Computed values

| Formula | Symmetry | Method | Lattice parameter a [Å] | c lattice constant [Å] | ρ [g/cm³] | Average distance from each atom to its closest neighbor [Å] | Shortest C nearest-neighbour distance [Å] | Longest C–X distance (X = first-shell neighbor) [Å] |
|---|---|---|---|---|---|---|---|---|
| RuFe2ZnC | P4/mmm | DFT (PBEsol) | 3.765 | 3.967 | 8.570 | 2.058 | 1.882 | 1.983 |